1. orthorhombic MgGeN₂(110) surface (Pna2₁, No. 33): r2SCAN meta-GGA surface energy 1.92 J/m²
2. β-P₄S₃I₂(021) surface: r2SCAN+rVV10 surface energy 0.19 J/m²
3. Cs₂Na₂SnSi₁₁As₁₀P₂(001) surface (Pm, No. 6): r2SCAN meta-GGA (remark: may be polar) surface energy 0.31 J/m²
4. CsTiNb₂W₈Si₂₂N₄₄(010) surface (Pm, No. 6): r2SCAN meta-GGA surface energy 0.06 J/m²
5. Sn(PO₄)(OH)·H₂O(10-1) surface (P2₁/c, No. 14): r2SCAN meta-GGA surface energy 0.46 J/m²
6. BaGe₃(10-10) surface (P6₃/mmc, No. 194): r2SCAN+rVV10 surface energy 0.66 J/m²
7. Ca₄InO(110) surface (Cmcm, No. 63): r2SCAN+rVV10 surface energy 0.75 J/m²
8. Al₁₅GeTe₈S₁₆(111) surface (Cm, No. 8): r2SCAN+rVV10 (remark: perhaps lowered by a distortion) surface energy 0.67 J/m²
9. CdAsP (I212121), (112) surface: r2SCAN meta-GGA surface energy 0.56 J/m²
10. Co16Si7BP8 (P1), (010) surface, no spin: r2SCAN meta-GGA surface energy 2.16 J/m²
11. La8Ta6WSiO32 (P1), (011) surface: r2SCAN meta-GGA surface energy 1.01 J/m²
12. RbKTa₂Te₂O₁₂(0001) surface (P312, No. 149): r2SCAN meta-GGA surface energy 0.32 J/m²
13. Ca₄PrTb₃Al₄Te₁₆(100) surface (P1, No. 1): r2SCAN+rVV10 (remark: may be polar) surface energy 0.53 J/m²
14. PbGe₅₁(02-21) surface (R3, No. 146): r2SCAN meta-GGA surface energy 0.92 J/m²
15. Sc₄HfSiO₄(AsO₄)₄(011) surface (Imma, No. 74): r2SCAN meta-GGA surface energy 0.88 J/m²
16. half-Heusler ZrCoBi(210) surface, nonmagnetic calculation: r2SCAN meta-GGA surface energy 1.75 J/m²